Simulation summary

MoSeTe (space group P-3m1, no. 164), freestanding sheet, number of layers: 4 by HSE06@PBE -> electron affinity 4.08 eV
Cu2InAlO4 (space group P-3m1, no. 164), (10-10)-oriented surface, thickness t = 5.3 Å by PBEsol -> mean distance to the nearest neighbour 1.865 Å, distance between the film's outermost nuclei 4.876 Å, shortest distance between two atoms 1.822 Å